Computed values

Crystal, Space group, Theory, Remark, Highest zone-center phonon frequency [cm-1]
Sc2GeS, "I-42d, No. 122", PBEsol, without LO-TO splitting, 314